Calculated properties

amorphous InGaZnO4 with a low mass density of 4.75 g cm⁻³, O atom (bonded to 1 In, 1 Ga and 1 Zn; to 2 In, 1 Ga and 1 Zn without the defect; 3.86 Å from the defect) at an O vacancy holding two H (charge +2; as one H on metal and a hydroxyl; the missing O was bonded to 2 In and 1 Zn; nearest metals In at 2.0 Å, Zn at 2.5 Å, Zn at 2.8 Å, Zn at 3.7 Å and Ga at 4.0 Å) by LAK on r2SCAN geometries (remark: such values missed their lab check; a learned potential made the glass; includes a lasting rearrangement of the glass) => electric quadrupole coupling constant C_Q of the O-17 nucleus 4.47 MHz
m-ZrO2(-111), clean surface, reaction Zr* + 2 BCl3(g) → [2 B in Zr's place, with 2 Cl adsorbed]* + ZrCl4(g) at a top Zr atom (originally bonded to 6 O), 1.33 nm² cell by RPBE//r2SCAN+rVV10 (remark: not checked against measurements) => reaction energy ΔE of the surface conversion -3.36 eV
V_O + NH complex near the a-Al2O3/a-InGaZn4O7 interface, 0.1 Å into the amorphous Al2O3 from interface 1 by TASK (remark: one site in one model; a metastable level in HSE06; the passivant doesn't stay bonded at the defect; includes a wider rearrangement of the stack; the same calculation in HSE06 missed its lab check) => +2/+1 CTL referenced to the VBM of amorphous InGaZn4O7 0.87 eV
pristine TiN(100), reaction [CH3S]* + MoCl5 → Cl* + [CH3S]MoCl4* at a full inhibitor layer of methanethiol (bound by MeSH → CH3S* + ½ H2; 6.2 per nm²), less one molecule per cell,, 1.78 nm² cell, gas at 10 Pa by transition-state theory on optB88-vdW//r2SCAN+rVV10 (remark: not checked against measurements; from a constrained structure, not a true saddle; its electronic state is in doubt; the adsorbed precursor is ionized, so this holds only at about one per cell; the top may be a constrained point on the way into the layer; with estimated vibrations) => common logarithm of the forward reaction rate coefficient (per second, from the adsorbed state) at 400 °C 10.0
H-terminated Si(110) except at the reaction site, reaction SiH4(g) → SiH3* + H* (dissociative adsorption) at two bonded surface atoms (bare Ge and bare Ge), 1.25 nm² cell by transition-state theory on rev-vdW-DF2//r2SCAN+rVV10 (remark: r2SCAN+rVV10 missed its lab check on barriers) => log10 r (r in s⁻¹ per free site), from the gas phase at 1 Torr and 400 °C -1.6, log10 r (r in s⁻¹ per free site), from the gas phase at 1 Torr and 600 °C -0.5, log10 r (r in s⁻¹ per free site), from the gas phase at 1 Torr and 800 °C 0.2, log10 r (r in s⁻¹ per free site), from the gas phase at 1 Torr and 1000 °C 0.7, log k (base 10, s⁻¹) referenced to the adsorbed state, T = 400 °C 5.8, log k (base 10, s⁻¹) referenced to the adsorbed state, T = 600 °C 7.1
the aqueous equilibrium [Hg(NH3)2(H2O)3]²⁺ + NH3 ⇌ [Hg(NH3)3(H2O)2]²⁺ + H2O by LC-ωPBE-D3(BJ)/SMD//B3LYP-D4 with no outer waters (remark: the same calculation in ωB97M-V/SMD missed its lab check; the method's mean absolute error on like measurements is 8.8 log units) => log10 of the association constant at 25 °C 3.6
SrTiO3 in its perovskite form, (111) film clamped to the lattice of SrMoO3, space group Cc, pseudocubic axes a ≤ b ≤ c, single domain at 0 K and fixed strain by PBEsol (remark: the same calculation in r2SCAN+rVV10 missed its lab check; functionals disagree over twofold along one direction; functionals give different space groups; the cell is polar, so this may be a frozen ferroelectric's response; omits the quantum motion that keeps real SrTiO3 non-polar) => mean static dielectric constant ε0 175, static εr perpendicular to the film surface 119, static εr (E ∥ a) 117, static dielectric constant along b 187, static dielectric tensor component εcc 220
gaseous MoCl2(OEt)⁻, quintet, anion of: dichloro(ethoxo)molybdenum by ωB97X-D3(BJ) => shortest distance from the central molybdenum atom to a ligand chlorine atom 2.415 Å, maximum centre-to-ligand Mo–Cl distance 2.422 Å, r(Mo-O) 1.969 Å, θ_Cl-Mo-Cl 147 degrees, smallest ∠(Cl–Mo–O) 97 degrees, widest Cl–Mo–O angle 116 degrees
isolated neutral F–Sr atom pair, lowest electronic state found, relative to the separate atoms by scalar-relativistic LDA (remark: not checked against measurements) => interatomic potential energy U(r) at r = 0.15 Å 11253.7 eV, interatomic potential energy U(r) at r = 0.2 Å 6595.3 eV, interatomic potential energy U(r) at r = 0.25 Å 4181.8 eV, interatomic potential energy U(r) at r = 0.3 Å 2747.2 eV, interatomic potential energy U(r) at r = 0.35 Å 1869.0 eV, interatomic potential energy U(r) at r = 0.4 Å 1315.6 eV
amorphous multicomponent oxide with In, Ga and Zn cations in a mole ratio of 5:1:6, In atom (bonded to 5 O; 3.97 Å from the defect) at an O vacancy holding one H (charge -1; as H on metal; the missing O was bonded to 1 In, 1 Ga and 2 Zn; nearest metals Zn at 1.9 Å, Ga at 1.9 Å, In at 2.2 Å, Zn at 2.3 Å and Zn at 3.4 Å) by HSE06 on r2SCAN geometries (remark: such values missed their lab check, which had only other elements; a learned potential made the glass; it may ionize in a larger cell; metals trap two of the electrons, and in HSE06 such forms are almost never as stable as charge +1; the sign means little, as η is near 1) => ¹¹⁵In C_Q 149 MHz
the aqueous cleavage of the Sc-N bond of Sc(OH)2(H2O)-NHSc(OH)2(H2O) (a cluster model of ScN) by water, 3 further explicit waters, in pure water, hydrolysis by r2SCAN-D4/SMD//B3LYP-D4 (remark: this method missed its lab check; the change with temperature is unreliable; the metal has fewer neighbors than in many solids, so may react far more easily than its film; the metal may hold too few waters; ωB97M-V's barriers on metals are below measured ones; forms with a further bridge, which can be much lower, were left out) => log₁₀(k_TST/s⁻¹) per bond (pure H₂O, 80 °C) 6.0, log₁₀(k_TST/s⁻¹) per bond (pure H₂O, 160 °C) 7.0
reaction of H3O⁺(aq) with the SiBN model cluster Si(OH)3-NHBH2 that hydrolyzes the Si–N bond, 3 further explicit waters, etchant at 1 mol/L, associative path by ωB97M-V/SMD//B3LYP-D4 (remark: this method missed its lab check; probably too high, as the hydronium must stay beside the bond; ωB97M-V's Si-N barriers are far below those from measured etch rates) => gas-phase electronic component of the free-energy barrier at 25 °C -16.4 kJ/mol, ΔΔG‡_solv (continuum model, 25 °C) 46.5 kJ/mol, ZPE correction to the activation free energy at 25 °C 9.1 kJ/mol, thermal enthalpy contribution to the Gibbs free energy of activation at 25 °C -0.3 kJ/mol, entropy correction (-TΔS) to the Gibbs activation energy at 25 °C 52.4 kJ/mol